First-principles data

Calculations on Co1 Nb4 P1 (#124) (r2SCAN structure) with PBEsol yield a Sharvin conductance per unit area through the (001) plane of 0.466 ×10¹⁵ S/m², a Sharvin conductance per unit area through the (100) plane of 0.410 ×10¹⁵ S/m², a Sharvin conductance per unit area through the (110) plane of 0.415 ×10¹⁵ S/m², a Sharvin conductance per unit area through the (101) plane of 0.464 ×10¹⁵ S/m² and a Sharvin conductance per unit area through the (111) plane of 0.457 ×10¹⁵ S/m².
Calculations on La1 Pt1 (#63) (r2SCAN structure, axes a < c < b) with r²SCAN+SOC yield a Sharvin conductance per unit area through the (111) plane of 0.677 ×10¹⁵ S/m².
With r2SCAN, we obtain for As2 Zr3 (#62) (r2SCAN structure, axes b < c < a) a Sharvin conductance per unit area through the (111) plane of 0.218 ×10¹⁵ S/m².
With PBEsol, we obtain for Lu3 Ru1 (#62) (r2SCAN structure, axes c < a < b) a Sharvin conductance per unit area through the (111) plane of 0.201 ×10¹⁵ S/m².
Calculations on delta′-Al3Li (#221) with r²SCAN+SOC (remark: not checked against measurements) yield a Sharvin conductance per unit area through the (001) plane of 0.917 ×10¹⁵ S/m², a Sharvin conductance per unit area through the (110) plane of 0.925 ×10¹⁵ S/m², a Sharvin conductance per unit area through the (111) plane of 0.901 ×10¹⁵ S/m² and a mean ballistic G/A, averaged over all planes of 0.919 ×10¹⁵ S/m².
Calculations on Sr2Au6Ga3 (R-3c) (r2SCAN structure) with r2SCAN yield a Sharvin conductance per unit area through the (0001) plane of 0.263 ×10¹⁵ S/m², a Sharvin conductance per unit area through the (10-10) plane of 0.293 ×10¹⁵ S/m², a Sharvin conductance per unit area through the (11-20) plane of 0.294 ×10¹⁵ S/m² and a Sharvin conductance per unit area through the (10-11) plane of 0.296 ×10¹⁵ S/m².
Calculations on CaPtAl (Pnma) (r2SCAN structure, axes b < a < c) with r²SCAN+SOC yield a Sharvin conductance per unit area through the (001) plane of 0.218 ×10¹⁵ S/m², a Sharvin conductance per unit area through the (100) plane of 0.326 ×10¹⁵ S/m², a Sharvin conductance per unit area through the (010) plane of 0.569 ×10¹⁵ S/m², a Sharvin conductance per unit area through the (110) plane of 0.521 ×10¹⁵ S/m², a Sharvin conductance per unit area through the (101) plane of 0.292 ×10¹⁵ S/m² and a Sharvin conductance per unit area through the (011) plane of 0.509 ×10¹⁵ S/m².
With LAK, we obtain for Ga1 La1 Pt1 (#62) (r2SCAN structure, axes b < a < c) a Sharvin conductance per unit area through the (111) plane of 0.337 ×10¹⁵ S/m².
With HSE06, we obtain for CaAu2 (Imma) (r2SCAN structure, axes a < b < c) a Sharvin conductance per unit area through the (111) plane of 0.525 ×10¹⁵ S/m².
With HSE06, we obtain for LaPdIn2 (Cmcm) (r2SCAN structure, axes a < c < b) a Sharvin conductance per unit area through the (001) plane of 0.404 ×10¹⁵ S/m², a Sharvin conductance per unit area through the (100) plane of 0.390 ×10¹⁵ S/m², a Sharvin conductance per unit area through the (010) plane of 0.415 ×10¹⁵ S/m², a Sharvin conductance per unit area through the (110) plane of 0.410 ×10¹⁵ S/m², a Sharvin conductance per unit area through the (101) plane of 0.408 ×10¹⁵ S/m² and a Sharvin conductance per unit area through the (011) plane of 0.430 ×10¹⁵ S/m².
Calculations on CaPb (P4/mmm) (r2SCAN structure) with PBEsol (remark: the lattice has imaginary phonons at 295 K in one or more functionals) yield a Sharvin conductance per unit area through the (001) plane of 0.234 ×10¹⁵ S/m², a Sharvin conductance per unit area through the (100) plane of 0.550 ×10¹⁵ S/m², a Sharvin conductance per unit area through the (110) plane of 0.641 ×10¹⁵ S/m², a Sharvin conductance per unit area through the (101) plane of 0.490 ×10¹⁵ S/m² and a Sharvin conductance per unit area through the (111) plane of 0.597 ×10¹⁵ S/m².
Calculations on Au3 Cu1 (#221) with HSE06 (remark: not checked against measurements) yield a Sharvin conductance per unit area through the (001) plane of 0.670 ×10¹⁵ S/m², a Sharvin conductance per unit area through the (110) plane of 0.711 ×10¹⁵ S/m², a Sharvin conductance per unit area through the (111) plane of 0.698 ×10¹⁵ S/m² and a mean ballistic G/A, averaged over all planes of 0.694 ×10¹⁵ S/m².
With PBEsol, we obtain for Au3 Hf1 (#59) (r2SCAN structure, axes a < c < b) a Sharvin conductance per unit area through the (111) plane of 0.509 ×10¹⁵ S/m².
With PBEsol, we obtain for Ga1 Hf2 Sb3 (#115) (r2SCAN structure) a Sharvin conductance per unit area through the (001) plane of 0.183 ×10¹⁵ S/m², a Sharvin conductance per unit area through the (100) plane of 0.466 ×10¹⁵ S/m², a Sharvin conductance per unit area through the (110) plane of 0.410 ×10¹⁵ S/m², a Sharvin conductance per unit area through the (101) plane of 0.430 ×10¹⁵ S/m² and a Sharvin conductance per unit area through the (111) plane of 0.398 ×10¹⁵ S/m².
With HSE06, we obtain for SrIn4 (I4/mmm) (r2SCAN structure) a Sharvin conductance per unit area through the (001) plane of 0.149 ×10¹⁵ S/m², a Sharvin conductance per unit area through the (100) plane of 0.313 ×10¹⁵ S/m², a Sharvin conductance per unit area through the (110) plane of 0.303 ×10¹⁵ S/m², a Sharvin conductance per unit area through the (101) plane of 0.295 ×10¹⁵ S/m² and a Sharvin conductance per unit area through the (111) plane of 0.294 ×10¹⁵ S/m².
Calculations on Al1 Au1 Ca1 (#62) (r2SCAN structure, axes b < a < c) with r²SCAN+SOC yield a Sharvin conductance per unit area through the (001) plane of 0.330 ×10¹⁵ S/m², a Sharvin conductance per unit area through the (100) plane of 0.274 ×10¹⁵ S/m², a Sharvin conductance per unit area through the (010) plane of 0.394 ×10¹⁵ S/m², a Sharvin conductance per unit area through the (110) plane of 0.373 ×10¹⁵ S/m², a Sharvin conductance per unit area through the (101) plane of 0.317 ×10¹⁵ S/m² and a Sharvin conductance per unit area through the (011) plane of 0.396 ×10¹⁵ S/m².